According to DFT-LDA, orthorhombic HfO2 (Pbcn, nonpolar) doped with 3.12 cation% Ta and 1.56 anion% N (cell and ions relaxed to zero stress, single Hf31TaO63N SQS cell) (remark: not checked against measurements) has a shortest edge of the pseudocubic cell of 4.878 Å, a middle edge of the pseudocubic cell of 5.144 Å and a longest edge of the pseudocubic cell of 5.646 Å.

According to HSE06 (relaxed in HSE06), an interstitial H2 molecule in amorphous Ga-Zn oxide (Ga:Zn = 1:1) (mean over sites beside voids, Fermi level at the conduction band minimum, against H2 gas) (remark: a learned potential made the glass; not checked against measurements) has a formation energy (charge 0, where H2 stays whole) of 0.23 eV.

According to ωB97M-V//ωB97X-D3(BJ), gaseous SbS (name: antimony monosulfide) (remark: not checked against measurements) has a vertical ionization energy of 7.79 eV, an adiabatic ionization energy of 7.74 eV, a vertical electron affinity of 1.62 eV, an adiabatic electron affinity of 1.76 eV and an anion vertical detachment energy of 1.84 eV.

According to LAK on r2SCAN geometries, an In atom (with a share of the trapped electrons; neighbours O at 2.12, 2.23, 2.25 and 2.41 Å; nearest metal Zn at 2.58 Å; 1.67 Å from the defect) at an O vacancy (charge 0; the missing O was bonded to 1 In, 1 Ga and 1 Zn; nearest metals In at 1.7 Å, Zn at 2.0 Å, Ga at 2.1 Å, Zn at 2.8 Å and Ga at 3.1 Å) in amorphous InGaZnO4 (cooled at 3 K/ps) (remark: such values missed their lab check, which had only other elements; a learned potential made the glass; it may ionize in a larger cell; the sign means little, as η is near 1) has a quadrupole coupling C_Q of ¹¹⁵In of -344 MHz and a field-gradient asymmetry η of 0.90.

According to ωB97M-V/SMD//B3LYP-D4, the intermediate in the aqueous oxidation of the Si-Ge bond of Si(GeH3)(OH)2-GeH3 (a cluster model of SiGe) by peracetic acid (3 further explicit waters, etchant at 1 mol/L, multistep oxidation; at this point: adduct) has a Si-Ge Wiberg bond order (bond to the leaving group) of 0.88, an intrinsic atomic orbital charge on the central Si of 1.18 e and an intrinsic atomic orbital charge on the leaving Ge of 0.13 e.

At the r2SCAN meta-GGA level, Ti_i in amorphous W36Si14N50 (atom relaxed after insertion at the largest voids, unweighted mean over sites) (remark: a learned potential made the glass) shows a Bader charge of Ti (at the easiest hop's saddle) of 1.77 e, a Bader volume of Ti (at the easiest hop's saddle) of 9.9 Å³, a magnetic moment of Ti (at the easiest hop's saddle) of 0.0 μB and a distance from Ti to its nearest atom (at the easiest hop's saddle) of 1.96 Å.

At the scalar-relativistic r2SCAN level, a single gas-phase pair of neutral Sn and Os atoms (lowest potential curve found, separated-atom asymptote set to zero) (remark: not checked against measurements) shows an interaction energy (0.9 Å apart) of 464.1 eV and an interaction energy (1 Å apart) of 293.1 eV.

According to r2SCAN+rVV10, the reaction Si3H8(g) + H* → SiH3* + Si2H6(g) (exchange with a surface group; the molecule's Si atom gives one of its own H atoms to the leaving group, and takes the surface's) at a surface Si atom on hydrogen-passivated silicon (001) surface with 2×1 periodicity (2.36 nm² surface cell) has a zero-point correction to the activation barrier (from the adsorbed state) of -0.05 eV, a zero-point correction to the transition-state energy (relative to the separated reactants) of -0.01 eV, a zero-point correction to the adsorption energy before reaction of 0.04 eV and a zero-point correction to the reaction energy (from the separated reactants to the separated products) of 0.00 eV.

At the HSE06 on r2SCAN geometries level, an O atom (bonded to 1 In and 2 Ga; 3.41 Å from the defect) at interstitial H (charge -1; as a hydroxyl; nearest metals Ga at 2.5 Å, Ga at 2.7 Å, In at 2.8 Å, In at 3.0 Å and Ga at 3.2 Å) in amorphous 2:3:1 indium-gallium-zinc oxide (remark: such values missed their lab check; a learned potential made the glass; it may ionize in a larger cell; metals trap two of the electrons, and in HSE06 such forms are almost never as stable as charge +1) shows a quadrupole coupling C_Q of ¹⁷O of 4.65 MHz.

According to scalar-relativistic ωB97M-V, a single gas-phase pair of neutral La and Os atoms (lowest potential curve found, separated-atom asymptote set to zero) (remark: not checked against measurements) has an interaction energy (0.9 Å apart) of 513.0 eV and an interaction energy (1 Å apart) of 315.3 eV.

According to CCSD(T)//PBE0-D3(BJ), the gas-phase reaction [BH2Et]2 → 2 BH2Et (remark: not checked against measurements) has a dissociation enthalpy at 298 K of 132.4 kJ/mol.

At the rev-vdW-DF2//r2SCAN+rVV10 level, O2 adsorbed on amorphous Al2O3 with 7.2 F per nm² (coverage 0.90 per nm², intact) (remark: not checked against measurements; one small patch, and a learned potential made the glass; the surface is metastable, as it has a lower form) shows an adsorption energy (negative if bound) of -0.19 eV.

According to HSE06 on r2SCAN+rVV10 geometries, 2H-MoSe2 (P63/mmc) with V on 12.5% of the Mo sites (2.0×10²¹ cm⁻³) (bulk layered crystal, periodic array of neutral dopants, at the undoped r2SCAN+rVV10 lattice, no spin-orbit coupling) (remark: not checked against measurements; its carriers are neither clearly free nor bound; the valence band edge is ill-defined) has a calculated mean energy of the minority-spin impurity band in the gap (above the valence band edge) of 0.18 eV, a calculated bottom of the minority-spin impurity band in the gap (above the valence band edge) of 0.09 eV, a calculated top of the minority-spin impurity band in the gap (above the valence band edge) of 0.54 eV, a filling of the minority-spin impurity band in the gap of 2 %, a share on V of the minority-spin impurity band in the gap of 17 % and a share on V's neighbors of the minority-spin impurity band in the gap of 14 %.

According to harmonic transition-state theory on optB88-vdW//rev-vdW-DF2, the reaction cyclo[CCHCHCHCHCH]* → cyclo[CCCHCHCHCH]* + H* on Al-terminated Al3Ti(110) (remark: the same calculation in rev-vdW-DF2 missed its lab check on barriers) has a log10 of the forward rate constant in s⁻¹ (200 °C) of 4.9, a log10 of the forward rate constant in s⁻¹ (300 °C) of 6.3, a log10 of the forward rate constant in s⁻¹ (400 °C) of 7.2 and a log10 of the backward rate constant in s⁻¹ (300 °C, per site at unit coverages) of 7.7.

At the CCSD(T)//ωB97X-D3(BJ) level, the gas-phase dissociative electron attachment e⁻ + Me2SO → CH3SO⁻ + CH3 (parent molecule: dimethyl sulfoxide) (remark: not checked against measurements) shows a thermochemical threshold energy at 0 K of 1.21 eV.

According to DLPNO-CCSD(T)/CBS//B3LYP-D4 plus ωB97M-V/SMD solvation, the Ge–H oxidation reaction of GeF3-H with the HO2⁻ ion in aqueous solution (stepwise oxidation mechanism, 3 additional explicit waters, etchant concentration 1 mol/L) (remark: this method missed its lab check; the change with temperature is unreliable; ωB97M-V's barriers for Ge and SiGe are far above those from measured etch rates) has a log10 of the Eyring rate per bond in s⁻¹ (80 °C, 1 mol/L of etchant) of -5.0.